At the HISS level, RbBrF2 [P6_3/mmc] (biaxially strained by +1% in the (0001) plane) shows a calculated smallest direct gap of 5.561 eV, an energy relative to the unstrained cell of 0.310 meV/atom and a mean in-plane stress, positive in tension of 0.179 GPa.

According to DD-r2SCANH, YAgTe2 [P2_12_12_1] has a calculated smallest direct gap of 1.465 eV.